Simulation summary

* HgAg₂SiSSe₃ [Cm]: PBEsol E_form -0.26 eV atom⁻¹
* Pt₂LaMgP₂ [P3̄m1]: PET-OMat-S (machine-learned potential) E_form -1.06 eV atom⁻¹
* Ba₄SiGeO₄Se₄ [Pm]: vdW-DF2 E_form -2.22 eV atom⁻¹
* Al3Au4Zn [P4/mmm]: PET-MAD-S 1.6 (machine-learned potential) E_form -0.22 eV atom⁻¹